| formula | system | functional | remark | absolute IR intensity A per cell (E ∥ surface, both directions summed) [km/mol] |
|---|---|---|---|---|
| (101) surface of α-cristobalite SiO₂ with 4.9 Q³ silanols/nm² | band of the torsion of OH bonded to Si (mixed with the bend of OH bonded to Hf; the lower in wavenumber of 2 such; one mode per cell) at the reacting site after the step Hf-O-H* + GaMe3 → Hf-O-GaMe2* + CH4 (earlier: HfCl4 binds at O-H and loses Cl as HCl, then H2O replaces the grafted group's Cl with OH, releasing HCl (three times)), 1.6 nm² cell | GGA-PBEsol | not checked against measurements; the product may have lower forms; rough, from few k-points | 160 |